Computed values

Ba3Fe4Zn2As4P2 [I4/mmm] by DFT (r2SCAN) -> net magnetic moment μ 0.00 μB per atom
MgSc2TaS6 [C2/m] by r2SCAN+rVV10 -> net magnetic moment μ 0.00 μB per atom
Y₂ZnNiSe₅ [Pm, No. 6] by r2SCAN+rVV10 (remark: the magnetic order is undecided) -> net magnetic moment μ 0.00 μB per atom
NbCuSiSb [Cmcm, No. 63] by r2SCAN+rVV10 -> net magnetic moment μ 0.00 μB per atom
KVO₃ [Pbcm, No. 57] by DFT (r2SCAN) -> net magnetic moment μ 0.00 μB per atom
NiN2O2F4 [C2/m] by r2SCAN+rVV10 (remark: the magnetic order is undecided) -> net magnetic moment μ 0.22 μB per atom
(C₄H₄N₂)(As₄O₆)₂ [C2/m, No. 12] by HSE06+D3 -> net magnetic moment μ 0.00 μB per atom
Ti₂O₃(SO₄) [C2/c, No. 15] by r2SCAN+rVV10 -> net magnetic moment μ 0.00 μB per atom
Sc₅Co₄Pd₆Al₄Sb [I4̄, No. 82] by DFT (r2SCAN) -> net magnetic moment μ 0.00 μB per atom
La₃Co₂C₃ [P6̄2m, No. 189] by DFT (r2SCAN) -> net magnetic moment μ 0.00 μB per atom
Sr2CoSe4 [Pnma] by DFT (r2SCAN) -> net magnetic moment μ 0.00 μB per atom
HfTa₂W₄ [R3̄m, No. 166] by DFT (r2SCAN) -> net magnetic moment μ 0.00 μB per atom
Mn₂Ir [P4/mmm, No. 123] by DFT (r2SCAN) -> net magnetic moment μ 0.00 μB per atom
ZrCo2Ag [P4/nmm] by DFT (r2SCAN) (remark: the magnetic order is undecided) -> net magnetic moment μ 0.00 μB per atom
VWN₃ [Pmc2₁, No. 26] by r2SCAN+rVV10 -> net magnetic moment μ 0.00 μB per atom
LuMn₄C₄ [I4/m, No. 87] by DFT (r2SCAN) -> net magnetic moment μ 0.00 μB per atom
W₂CrCu₃ [P4mm, No. 99] by DFT (r2SCAN) -> net magnetic moment μ 0.03 μB per atom
Mn2Ti3N3 [I4/mmm] by DFT (r2SCAN) -> net magnetic moment μ 0.00 μB per atom
GeSbSe [P3̄m1, No. 164] by r2SCAN+rVV10 -> net magnetic moment μ 0.00 μB per atom
LaCu₂Au₄ [I4/mmm, No. 139] by DFT (r2SCAN) -> net magnetic moment μ 0.00 μB per atom
Ti₇Mn₈Ga [Pm3̄m, No. 221] by DFT (r2SCAN) -> net magnetic moment μ 0.62 μB per atom
Mn₃Ir [P6₃/mmc, No. 194] by DFT (r2SCAN) -> net magnetic moment μ 1.00 μB per atom
MgC [P3̄m1, No. 164] by r2SCAN+rVV10 -> net magnetic moment μ 0.00 μB per atom
ZrNbMoN₅ [Cmc2₁, No. 36] by DFT (r2SCAN) -> net magnetic moment μ 0.00 μB per atom